First-principles data

Sc2O2Te in I4/mmm, +1% uniaxial deformation along [001] by PW91 (remark: doubtful: the gap is so narrow that the bands may be crossed or inverted) → theoretical Eg^dir 1.640 eV
InGaAl4N6 in P3m1 by revPBE+D3(BJ) → theoretical Eg^dir 1.579 eV
Na2Cd3Se4 in P-43m by optB88-vdW → theoretical Eg^dir 0.798 eV
BaCdAs2O7 in P-1, (001) in-plane biaxial strain of -1.5% by GGA-PBEsol → theoretical Eg^dir 2.709 eV